Calculated properties

According to r2SCAN+rVV10, an unsupported (111) nanosheet comprising 2 cationic layers of orthorhombic Pca21-Hf0.5Zr0.5O2 ((1×2) slab polarized along c, alternating planes of hafnium and zirconium, 1 O²⁻ per 91 Å² cell taken from the negative face and placed on the positive face) (remark: not checked against measurements; it may have no barrier to the lower form; only metastable) has a cation-plane spacing d(1–2), numbered inwards from the face at the positive end of the polarisation of 2.958 angstrom.